With ωB97M-V//ωB97X-D3(BJ), we obtain for the exchange reaction ZrCl4(g) + Zn(C2H5)2(g) → Zr(C2H5)Cl3(g) + Zn(C2H5)Cl(g) (remark: not checked against measurements) an enthalpy change from reactants to products at 298 K of 16.1 kJ/mol, a reaction Gibbs energy Δ_rG at 100 °C and 1 bar of 8.2 kJ/mol, a reaction Gibbs energy Δ_rG at 200 °C and 1 bar of 6.0 kJ/mol, a reaction Gibbs energy Δ_rG at 300 °C and 1 bar of 3.7 kJ/mol and a reaction Gibbs energy Δ_rG at 400 °C and 1 bar of 1.3 kJ/mol.